{"compound": "V7Rh", "space_group": "Im-3m", "method": "DFT-HSE06", "computed band gap [eV]": 0.00}